| crystal | symmetry | method | result | experiment |
|---|---|---|---|---|
| ZrOS | P213 | r²SCAN | crystallographic density Dx 4.94 g/cm³; energy above the convex hull of competing phases -31 meV atom⁻¹; cohesive energy 6.63 eV atom⁻¹ | density 4.87 g/cm³ (cubic) |
| Heusler MgNi2Sb | - | r2SCAN+rVV10 | formation energy from the elements -0.21 eV atom⁻¹ | - |
| orthorhombic In2TiO5 | Pnma | r2SCANh | total magnetic moment per atom 0.00 μB/atom | - |
| cubic TiVRe2(111) | Fm-3m | r2SCAN+rVV10 | surface energy σ 3.89 J m⁻² | - |